Calculated properties

a mean-field microkinetic model on optB88-vdW//rev-vdW-DF2 (worse than guessing on published processes) run on thermal ALD of TiSi2 on Si-terminated C49-TiSi2(021) (axes a < c < b) from TiCpCl3, then SiHCl3, then H2, doses: 10 Pa for 2 s then 100 Pa for 10 s then 100 Pa for 10 s, with 5 s purges (remark: this model missed its lab check; the model has no sink for the precursor's carbon, so any that stays limits growth; some by-products' volatility is assumed; saturation is unsure, as dense layers rebuild the surface; no growth of TiSi2, with solid TiCl3 favoured; that may be false, as this functional puts deposition too far uphill) finished: net Si atom uptake per ALD cycle at 100 °C = -0.0057 atoms/nm², net Ti atom uptake per ALD cycle at 100 °C = 0.00 atoms/nm², net Si atom uptake per ALD cycle at 200 °C = -0.088 atoms/nm², net Ti atom uptake per ALD cycle at 200 °C = -0.044 atoms/nm²
PBE0-D3(BJ)/SMD//B3LYP-D4 run on aqueous cleavage of the Si-Si bond of SiHF-Si on an edge of a ten-atom silicon cage capped with H, as on a (100) face (a cluster model of silicon), by water (helped by NH3), with 3 extra explicit water molecules and 1 M etchant, via an associative route (remark: this method missed its lab check) finished: free energy of activation ΔG_act (25 °C, max. rise from reactants or any prior minimum) = 32.2 kJ/mol, log10(k_Eyring/s⁻¹) per bond at 25 °C with 1 mol/L etchant = 7.2
rev-vdW-DF2 run on reaction Ni(CH2CHCH2)2* → Ni(CH2CHCH2)* + CH2CHCH2* on Ni-terminated δ-Ni2Si(100) (axes b < a < c) precovered with 6.7 CH3 per nm², simulation cell of 1.05 nm² in the surface plane (remark: this method missed its lab check on clean surfaces' barriers; the layer rearranges into a higher form than its reference, and a lower one may exist; DFT didn't follow the whole path; it binds differently on the clean surface) finished: ETS(covered) − ETS(clean), both relative to the gas phase = 3.77 eV
r2SCAN with a full core hole run on amorphous In-Ga-Zn-O (In:Ga:Zn = 2:3:1), O atom (neighbours Ga at 2.02 Å (which has 5 O), In at 2.11 Å (4 O), In at 2.14 Å (5 O); 2.54 Å from the defect) at an O vacancy (charge 0; the missing O was bonded to 2 In and 2 Ga; nearest metals Ga at 1.6 Å, In at 2.0 Å, In at 2.2 Å, Ga at 2.2 Å and Zn at 3.5 Å), broadening width 1 eV, energies corrected to reproduce the experimental peak in ZnO (remark: not checked against measurements; a learned potential made the glass) finished: σ_peak (O K-edge absorption, 1st of 3 peaks) = 0.90 Mb, absolute height of the 2nd of 3 peaks in the oxygen K-edge absorption spectrum = 0.63 Mb, maximum cross-section of the 3rd of 3 peaks in the O K-edge absorption spectrum = 0.41 Mb